DFT results

La8As3Se5 in R-3m was studied in r2SCAN+rVV10, where its mean Bader charge (La) equals 1.60 e, its mean Bader charge (As) equals -1.81 e and its mean Bader charge (Se) equals -1.47 e.